amorphous Al$_2$O$_3$ bearing 7.2 OH per nm², with adsorbed NH$_2$ (adsorbed as the whole molecule, 0.90 per square nanometre) was studied in r²SCAN+rVV10 (remark: one small patch, and a learned potential made the glass; the surface is metastable, as it has a lower form), where its deformation energy of the surface equals 0.35 eV, its deformation energy of the adsorbate equals 0.04 eV, its interaction energy of the deformed adsorbate and surface equals -1.46 eV, its nonlocal dispersion term of the adsorption energy equals -0.11 eV, its zero-point energy change on adsorption equals 0.13 eV and its highest harmonic wavenumber of the adsorbate equals 3550 cm-1.

Within r²SCAN+rVV10, B(OMe)3 adsorbed on α-cristobalite SiO2(101) with 4.9 single silanols per nm² (adsorbed as the whole molecule, 0.61 per square nanometre) is found to have a deformation energy of the surface of 0.38 eV, a deformation energy of the adsorbate of 0.04 eV, an interaction energy of the deformed adsorbate and surface of -1.37 eV and a nonlocal dispersion term of the adsorption energy of -0.36 eV.

Within r²SCAN+rVV10, aniline adsorbed on Si(111), with one H on each top Si atom (coverage 0.87 per nm², intact) is found to have a deformation energy of the surface of 0.00 eV, a deformation energy of the adsorbate of 0.00 eV, an interaction energy of the deformed adsorbate and surface of -0.40 eV and a nonlocal dispersion term of the adsorption energy of -0.28 eV.

O3 adsorbed on fluorinated monoclinic HfO2(001), with 7.6 bridging F per nm² (coverage 0.95 per nm², intact) was studied in r²SCAN+rVV10 (remark: one of several forms of this termination; the surface is metastable, as it has a lower form), where its deformation energy of the surface equals 0.10 eV, its deformation energy of the adsorbate equals 0.01 eV, its interaction energy of the deformed adsorbate and surface equals -0.90 eV, its nonlocal dispersion term of the adsorption energy equals -0.22 eV, its zero-point energy change on adsorption equals 0.05 eV and its highest harmonic wavenumber of the adsorbate equals 1225 cm-1.